Computed values

Q: What does PBEsol give for AgGeSb [F4̄3m, no. 216]?
A: The bulk modulus is 77 GPa.

Task: estimate the PBEsol result for Ti₃MoSi₂ [P4/mmm, no. 123].
Answer: bulk modulus 158 GPa

Q: What does SevenNet-l3i5 (machine-learned potential) give for In4AlAs5 [Imm2]?
A: The bulk modulus is 54 GPa.

Q: What does PET-OMAD-S (machine-learned potential) give for Cd₃Hg₃Se₂S₄ [Cm, no. 8]?
A: The bulk modulus is 56 GPa.

Q: What does PBEsol give for Rb₂LaScS₄ [P2/m, no. 10]?
A: The bulk modulus is 46 GPa.

Q: What does optPBE-vdW give for Hf3AgGa2 [P4/mmm]?
A: The bulk modulus is 111 GPa.

Task: estimate the PBEsol result for CsRhS₂ [R3̄m, no. 166].
Answer: bulk modulus 72 GPa

Q: What does PBEsol give for Ca₂AlGaO₅ [Cm, no. 8]?
A: The bulk modulus is 136 GPa.